Calculated properties

Calculations on electrons as charge carriers in Cu2CdSiS4 in Pmn2_1 with r2SCAN + SOC yield a Seebeck coefficient at 600 K and a carrier concentration of 1e+18 cm⁻³ of -401 uV/K, a Seebeck coefficient at 600 K and a carrier concentration of 1e+19 cm⁻³ of -212 uV/K and a Seebeck coefficient at 600 K and a carrier concentration of 1e+20 cm⁻³ of -74 uV/K.